Within r2SCAN + harmonic transition-state theory, Br hopping between interstitial positions in nickel monosilicide (Pnma, no. 62) (at rest Br takes a site of Si and pushes that atom out, in the fastest direction, along [010]) (remark: not checked against measurements; the small cell strains the interstitial, raising its energy; the small cell strains the saddle, raising its energy; one saddle of the network is mostly a move of host atoms, with an assumed prefactor; most of the impurity would be trapped at vacancies, so a measured diffusivity would be lower; reaching this path from the most stable site may cost more) is found to have a log₁₀ D (D in m²/s) at 100 °C of -33.5, a log₁₀ D (D in m²/s) at 400 °C of -21.7, a log₁₀ D (D in m²/s) at 800 °C of -16.3, a diffusion Ea (local Arrhenius slope, 400 °C) of 1.96 eV and a log10 of the diffusion pre-exponential factor D0 (m²/s) at 400 °C of -7.1.
A neutral Se atom on Ge's site in clean adatom-covered Ge(111)-(2×2) surface (1.66 nm² cell) was studied in RPBE//r2SCAN+rVV10 (remark: r2SCAN+rVV10 missed its lab check), where its E_seg(L6→L1, threefold), negative for favourable segregation equals -1.86 eV and its segregation energy, 6th atomic layer → 3rd atomic layer (negative = favourable) equals -0.95 eV.
Within DD-RSH-CAM, the Mo interstitial in Ga3AlP4 (P-43m, no. 215) (an ordered alloy) (remark: a lower state may be missing; this method missed its lab check on levels) is found to have a PL band width W(300 K) for electron capture by the +1 state of 0.23 eV.
Within r2SCAN+rVV10, magnesium and silicon co-doped zinc blende Al0.75Sc0.25N, 2.08 at.% Mg and 2.08 at.% Si on the cation sublattice (stress-free, one quasi-random Al34Sc12SiMgN48 cell) is found to have a Q_Bader(Al), mean of 2.48 e, a Q_Bader(Sc), mean of 1.86 e, a Q_Bader(Mg), mean of 1.68 e, a Q_Bader(Si), mean of 3.12 e and a Q_Bader(N), mean of -2.33 e.
Within transition-state theory on PBEsol with r2SCAN+rVV10's prefactor, an isolated In adatom at a close-packed step edge of Mo(110) (remark: the same calculation in r2SCAN+rVV10 missed its lab check on barriers; the prefactor is assumed, and may be tenfold off) is found to have an exchange rate per path for step descent at 25 °C of 1e-07 s⁻¹, an exchange rate per path for step descent at 100 °C of 0.00077 s⁻¹, an exchange rate per path for step descent at 250 °C of 20 s⁻¹ and an exchange rate per path for step descent at 400 °C of 5500 s⁻¹.
Within rev-vdW-DF2//r2SCAN+rVV10, the reaction SiH4(g) + NH2* → NH(SiH3)* + H2(g) (exchange with a surface group; the molecule's Si atom gives one of its own H atoms to the leaving group, and takes the surface's) at a surface In atom on otherwise H-terminated InN(0001) (H on three top atoms in four, a neighbouring In bears H, 1.30 nm² cell) (remark: not checked against measurements; the surface rearranged as it relaxed) is found to have a reaction energy from separated reactants to separated products of -0.23 eV.
Within r2SCAN, the Sb interstitial in zinc blende boron nitride (in the lowest form on its migration path) (remark: a rival form or path lies close; not checked against measurements) is found to have an algebraically smallest eigenvalue of Pij, the elastic dipole tensor, in the -1 charge state with EF at the valence-band edge (positive if the crystal expands) of 48.0 eV, an intermediate principal value of the elastic dipole tensor (positive = expansive) for charge state -1, Fermi level at the VBM of 68.3 eV and a P_max(q = -1, EF = E_VBM), largest eigenvalue of the elastic dipole tensor (positive = expansion) of 101.5 eV.
A Zn atom (neighbours O at 1.93, 1.98, 2.05 and 2.12 Å; nearest metal Zn at 2.60 Å; 4.77 Å from the defect) at an O vacancy holding one H (charge 0; as H on metal; the missing O was bonded to 1 Ga and 2 Zn; nearest metals Ga at 1.7 Å, Zn at 2.0 Å, Zn at 2.1 Å, Ga at 2.9 Å and Zn at 3.3 Å) in a-Ga-Zn-O (cation ratio Ga:Zn = 1:1) was studied in LAK on r2SCAN geometries (remark: not checked against measurements; a learned potential made the glass; it may ionize in a larger cell; the isotropic part lacks core polarization; this form is never the stable one in HSE06), where its ⁶⁷Zn Fermi contact coupling constant equals 20.2 MHz, its ⁶⁷Zn HFC tensor principal value of least magnitude equals 19.9 MHz, its principal ⁶⁷Zn HFCC (middle in magnitude) equals 20.0 MHz and its largest-magnitude ⁶⁷Zn A-tensor principal component equals 20.8 MHz.
O3 on the bare GaP(110) surface (coverage 0.80 per nm², reacted: split into O (on Ga and P), PO (with P from the surface, on Ga) and O (on Ga), 2 O-O bonds opened) was studied in r2SCAN+rVV10, where its length of the shortest adsorbate-to-surface O-Ga bond equals 1.90 Å and its length of the shortest adsorbate-to-surface O-P bond equals 1.54 Å.
the dissociation step N2(a) → 2 N(a) over Ir(211) with an adlayer of 9.1 NH per nm² (1.09 nm² cell) was studied in rev-vdW-DF2 (remark: not checked against measurements; the layer rearranges into a higher form than its reference, and a lower one may exist), where its energy change of the surface reaction, each species adsorbed on its own equals 1.56 eV.
gaseous SiH2(NHtBu)2 (name: bis(tert-butylamino)silane (BTBAS)) was studied in binary-encounter-Bethe (BEB) theory on Hartree-Fock orbitals with an ωB97M-V threshold (remark: this method missed its lab check), where its σ_max (total electron-impact ionization) equals 28.9 Å².
An O atom (bonded to 4 Zn; 3.62 Å from the defect) at interstitial H (charge -1; as a hydroxyl; nearest metals Zn at 2.1 Å, Zn at 2.3 Å, Zn at 2.4 Å, In at 2.5 Å and In at 2.7 Å) in amorphous In-Ga-Zn-O (In:Ga:Zn = 2:1:3) was studied in LAK on r2SCAN geometries (remark: such values missed their lab check; a learned potential made the glass; the structure isn't a minimum in HSE06; metals trap two of the electrons, and in HSE06 such forms are almost never as stable as charge +1; includes a lasting rearrangement of the glass), where its ¹⁷O C_Q equals 2.84 MHz.